First-principles data

crystal; space group; case; method; specific surface energy [J m-2]
(01-12)-oriented ordered Mg0.5Hg0.5O surface; R-3m; outermost layer O, subsurface MgHg; r2SCAN; 0.51
(101)-oriented BaCu2O3 surface; Cmmm; outermost layer BaCu2O3, subsurface BaCu2O3; r2SCAN; 0.71